Computed values

Compound	Space group	Method	Result
AgRhAsO6	P-31c, #163	DFT (r2SCAN)	Ag 4d orbital occupancy per atom 9.4; EF-referenced center of mass of the occupied Ag 4d partial DOS -2.96 eV; Rh 4d orbital occupancy per atom 6.8; EF-referenced center of mass of the occupied Rh 4d partial DOS -3.87 eV; As 4s orbital occupancy per atom 0.7; EF-referenced center of mass of the occupied As 4s partial DOS -9.74 eV
YMnFeO5	Pbam, #55	r²SCAN+U	O 2p orbital occupancy per atom 5.0; DOS-weighted average of E − E_VBM over occupied O 2p states -3.28 eV
SrCa2ZnO4	Cmcm	DFT (r2SCAN)	Zn 3d orbital occupancy per atom 9.9; DOS-weighted average of E − E_VBM over occupied Zn 3d states -5.00 eV; O 2p orbital occupancy per atom 5.4; DOS-weighted average of E − E_VBM over occupied O 2p states -1.35 eV
BaZr(PO4)2	P-3m1	DFT (r2SCAN)	O 2p orbital occupancy per atom 5.0; DOS-weighted average of E − E_VBM over occupied O 2p states -2.56 eV
C12H26Br2CaN6O8	P-1, #2	r²SCAN+rVV10	H 1s orbital occupancy per atom 0.5; DOS-weighted average of E − E_VBM over occupied H 1s states -6.84 eV; Br 4p orbital occupancy per atom 5.7; DOS-weighted average of E − E_VBM over occupied Br 4p states -0.98 eV
BiRhTeO6	P-31c, #163	DFT (r2SCAN)	Te 5s orbital occupancy per atom 0.8; DOS-weighted average of E − E_VBM over occupied Te 5s states -10.61 eV; Te 5p orbital occupancy per atom 1.3; DOS-weighted average of E − E_VBM over occupied Te 5p states -6.85 eV; O 2p orbital occupancy per atom 5.0; DOS-weighted average of E − E_VBM over occupied O 2p states -4.19 eV
Zn3GaAlSe6	R3	DFT (r2SCAN)	Zn 3d orbital occupancy per atom 10; DOS-weighted average of E − E_VBM over occupied Zn 3d states -6.37 eV; Ga 4s orbital occupancy per atom 1.0; DOS-weighted average of E − E_VBM over occupied Ga 4s states -7.30 eV; Ga 4p orbital occupancy per atom 1.7; Al 3p orbital occupancy per atom 1.6
Ba2RhCuZn6	Fm-3m, #225	DFT (r2SCAN)	Zn 3d orbital occupancy per atom 10; EF-referenced center of mass of the occupied Zn 3d partial DOS -7.37 eV
cubic antiperovskite Sr3SnO	-	r²SCAN+rVV10	Sn 5s orbital occupancy per atom 1.7; EF-referenced center of mass of the occupied Sn 5s partial DOS -6.89 eV; Sn 5p orbital occupancy per atom 4.5; EF-referenced center of mass of the occupied Sn 5p partial DOS -1.50 eV; O 2p orbital occupancy per atom 5.4; EF-referenced center of mass of the occupied O 2p partial DOS -4.50 eV
antiperovskite Nd3InN	-	DFT (r2SCAN)	N 2p orbital occupancy per atom 4.0; EF-referenced center of mass of the occupied N 2p partial DOS -3.21 eV
Ti12RhGa3	P4/mmm, #123	DFT (r2SCAN)	Ga 4p orbital occupancy per atom 2.8; EF-referenced center of mass of the occupied Ga 4p partial DOS -2.59 eV
Y6Ag3Al	P21/m	DFT (r2SCAN)	Y 4d orbital occupancy per atom 2.1; EF-referenced center of mass of the occupied Y 4d partial DOS -1.50 eV; Ag 4d orbital occupancy per atom 9.7; EF-referenced center of mass of the occupied Ag 4d partial DOS -5.27 eV; Al 3p orbital occupancy per atom 2.6; EF-referenced center of mass of the occupied Al 3p partial DOS -1.70 eV